| compound | symmetry | case | functional | result |
|---|---|---|---|---|
| Ba2ZnAs2 | Ibam | - | r2SCAN+rVV10 | magnetic moment 0.00 μ_B/atom |
| In2SnTe | I-42d | (110) surface | r²SCAN | valence band maximum below the vacuum level 4.65 eV |